First-principles data

Within r2SCAN+rVV10, the reaction toluidine → C7H8N* + H* (by N-H scission, opening one of the surface's Si-O bonds; toluidine = p-toluidine) on methylated amorphous SiO2 (a model of SiOCH), with 2.8 Si-CH3 and 1.4 OH per nm² (1.45 nm² cell) (remark: one patch of a glass that a learned potential made; the slab may have a lower form) is found to have a newly formed H-O bond length in the product of 0.99 angstrom and a newly formed N-Si bond length in the product of 1.74 angstrom.
Within r2SCAN+rVV10, the reaction aniline → NHPh* + H* (by N-H scission) on amorphous MoO3 with 4.1 × 10¹⁴ OH/cm² (model of Mo native oxide) (lateral cell area: 1.46 nm²) (remark: one patch of a glass that a learned potential made) is found to have a newly formed H-O bond length in the product of 0.98 angstrom and a newly formed N-Mo bond length in the product of 1.95 angstrom.
The reaction RuCp2 → C10H9Ru* + H* (by C-H scission; RuCp2 = bis(cyclopentadienyl)ruthenium) on TiN(111) with a full monolayer of O at the next-layer N lattice sites and 1/3 ML H bonded to O (lateral cell area: 0.93 nm²) was studied in r2SCAN+rVV10, where its newly formed H-O bond length in the product equals 0.98 angstrom and its newly formed C-O bond length in the product equals 1.36 angstrom.
The reaction Ru(dmpd)2 → C14H21Ru* + H* (by C-H scission; Ru(dmpd)2 = bis(2,4-dimethylpentadienyl)ruthenium) on Cu2O(100) model of the Cu native oxide, with 5.6 bridging OH sites per nm² (lateral cell area: 1.43 nm²) was studied in r2SCAN+rVV10, where its newly formed H-O bond length in the product equals 1.02 angstrom and its newly formed C-Cu bond length in the product equals 1.87 angstrom.
Within r2SCAN+rVV10, the reaction N-H* + RuO4 → N-RuO3(OH)* on a-Si3N4 with 4.3 F/nm² and 4.3 NH/nm² (lateral cell area: 1.16 nm²) (remark: a structure isn't fully relaxed; its edge-sharing tetrahedra may be unusually reactive; one patch of a glass that a learned potential made; the slab has a lower form) is found to have a newly formed H-O bond length in the product of 0.97 angstrom and a newly formed Ru-N bond length in the product of 1.99 angstrom.
The reaction C2H5O* → C2H4 + O* + H* at a full inhibitor layer of ethanol (bound by EtOH + OH* → C2H5O* + H2O; 4.1 per nm²) on amorphous TiO2 with 4.1 OH per nm² (1.46 nm² cell) was studied in r2SCAN+rVV10 (remark: one patch of a glass that a learned potential made), where its newly formed H-O bond length in the product equals 0.97 angstrom.
The reaction H2 → H* + H* (dissociative adsorption) on pristine amorphous InGaZnO4 (periodic cell with a 1.16 nm² cross section) was studied in r2SCAN+rVV10 (remark: a product with both H on O may be much lower; one patch of a glass that a learned potential made), where its newly formed H–O bond distance in the final state equals 0.97 angstrom and its newly formed H–Zn bond distance in the final state equals 1.55 angstrom.
Within r2SCAN+rVV10, the reaction C5H13O2Si* + H2O → C5H14O3Si + H* at a full inhibitor layer of trimethoxy(propyl)silane (bound by Si(nPr)(OMe)3 + H* → SiC5H13O2* + CH4O; 2.5 per nm²) on a-HfO2 (6.7 OH/nm²) (lateral cell area: 1.19 nm²) (remark: one patch of a glass that a learned potential made) is found to have a newly formed H-O bond length in the product of 0.96 angstrom.
Within r2SCAN+rVV10, the reaction C5H13O2Si* + H2 → C5H14O2Si + H* at a full inhibitor layer of trimethoxy(propyl)silane (bound by Si(nPr)(OMe)3 + H* → SiC5H13O2* + CH4O; 1.6 per nm²) on amorphous Ta2O5 with 4.7 OH per nm² (1.27 nm² cell) (remark: one patch of a glass that a learned potential made; the slab has a lower form) is found to have a newly formed H-O bond length in the product of 0.96 angstrom.
Within r2SCAN+rVV10, the reaction O-H* + butanal → O-(butanal·H)* on amorphous WO3 slab with a surface OH density of 4.1 per nm², modeling the native oxide on tungsten (lateral cell area: 1.46 nm²) (remark: one patch of a glass that a learned potential made) is found to have a newly formed H-O bond length in the product of 0.99 angstrom and a newly formed C-O bond length in the product of 1.47 angstrom.
Within r2SCAN+rVV10, the reaction aniline → NHPh* + H* (by N-H scission) on La2O3(0001) (hexagonal, hydroxylated, 10.0 OH/nm²) (lateral cell area: 1.20 nm²) (remark: the product is barely a minimum; the slab has a lower form; the surface has many forms, and lower ones may exist) is found to have a newly formed H-O bond length in the product of 1.06 angstrom and a newly formed N-La bond length in the product of 2.84 angstrom.
The reaction H2 → H* + H* (with one H going to the surface's O) on (110) face of molybdenum with a half monolayer of atomic oxygen adsorbed in threefold hollow positions (2×1 periodicity) (lateral cell area: 1.12 nm²) was studied in r2SCAN+rVV10, where its newly formed H-O bond length in the product equals 0.96 angstrom.
The reaction C6H11* + H2 → C6H12 + H* at a full inhibitor layer of 3-hexyne (bound by hexyne + H* → C6H11*; 3.0 per nm²) on hydroxylated monoclinic ZrO2(-111), with 4.5 bridging OH per nm² (1.33 nm² cell) was studied in r2SCAN+rVV10 (remark: the reference surface relaxed to a lower form), where its newly formed H-O bond length in the product equals 0.96 angstrom.
The reaction C3H7Cl2Si* + H2 → C3H8Cl2Si + H* at a full inhibitor layer of trichloro(propyl)silane (bound by Si(nPr)Cl3 + H* → SiC3H7Cl2* + HCl; 2.7 per nm²) on a-Al2O3 (7.2 OH/nm²) (lateral cell area: 1.11 nm²) was studied in r2SCAN+rVV10 (remark: one patch of a glass that a learned potential made; other bonds change too; the slab has a lower form), where its newly formed H-O bond length in the product equals 0.96 angstrom.
The reaction Hacac → acac* + H* (by O-H scission; Hacac = acetylacetone (enol)) on w-CoO(0001) with a bridging OH density of 5.7 × 10¹⁴ cm⁻² (Co native oxide model) (lateral cell area: 1.40 nm²) was studied in r2SCAN+rVV10, where its newly formed H-O bond length in the product equals 0.97 angstrom and its newly formed O-Co bond length in the product equals 2.02 angstrom.
The reaction BuSH → SBu* + H* (by S-H scission; BuSH = butanethiol) on amorphous-like RuO2 layer on Ru(0001) with 3.8 surface OH per nm² (modelling Ru's native oxide) (lateral cell area: 1.57 nm²) was studied in r2SCAN+rVV10 (remark: one patch of a glass that a learned potential made), where its newly formed H-O bond length in the product equals 1.02 angstrom.